Calculated properties

At the r²SCAN+U level, LiNbO3-type ZnTiO3 (space group R3c) shows a lattice thermal conductivity along the a axis at 300 K from the Boltzmann transport equation with r2SCAN+U of 5.37 W/(m K), a r2SCAN+U phonon thermal conductivity in the b direction at 300 K from the Boltzmann transport equation of 5.37 W/(m K), a κph ∥ c (300 K, BTE, r2SCAN with Hubbard U) of 5.95 W/(m K), a maximum directional κL at 300 K from the r2SCAN+U phonon Boltzmann transport equation of 5.95 W/(m K), a mean free path at which the normalized cumulative κph reaches 0.5 at 300 K in r²SCAN+U BTE calculations of 35.4 nm and an average κL at 300 K without isotope scattering (r2SCAN+U, phonon BTE) of 5.61 W/(m K).
At the r2SCAN level, tetragonal GeIn₂Te (space group I-42d) shows a lattice thermal conductivity along the a axis at 300 K from the Boltzmann transport equation with r2SCAN of 5.70 W/(m K), a b-axis lattice thermal conductivity at 300 K from the Boltzmann transport equation with r2SCAN of 5.70 W/(m K), a r2SCAN BTE lattice thermal conductivity along c at 300 K of 5.15 W/(m K), a Λ50 at 300 K (phonon BTE, r2SCAN) of 100.7 nm, an isotropic average of the lattice thermal conductivity tensor at 300 K without isotopic disorder (phonon Boltzmann equation, r2SCAN meta-GGA) of 5.58 W/(m K) and a τ_4ph⁻¹/τ_tot⁻¹ for heat-carrying modes (r2SCAN-BTE, T = 300 K) of 20.4 %.
At the r²SCAN+rVV10 level, the hexagonal AsKZn (11-22) surface (space group P6₃/mmc) shows a surface energy γ of 0.65 J/m^2.
According to HSE06, orthorhombic AsNa₂Te₂ (space group P2₁2₁2₁) has a calculated E_gap of 1.72 eV.
According to r²SCAN with the coupling to phonons, orthorhombic CCaRu₂Si (space group Cmcm) has a linear specific heat coefficient γel (r2SCAN, incl. any SOC correction) of 14.39 mJ/(mol K²).
At the r²SCAN+rVV10 level, orthorhombic Mg₃O₄Zn (space group Pmn2₁) shows a density of 3.58 g/cm³, a ΔE vs. competing phases of 98 meV/atom and a cohesive energy (E_coh) of 4.90 eV atom⁻¹.
At the HSE06, on the structure from r²SCAN+U level, monoclinic CrNa₂O₄Rb (space group P2₁/m) shows a high-frequency dielectric constant ε∞ of 2.70.
At the r²SCAN+rVV10 level, monoclinic gallium telluride (space group C2/m) shows an E_f of -0.42 eV atom⁻¹. In the lab, it shows a formation enthalpy of -78 kJ/mol, or -0.40421 eV/atom (298 K, calorimetry).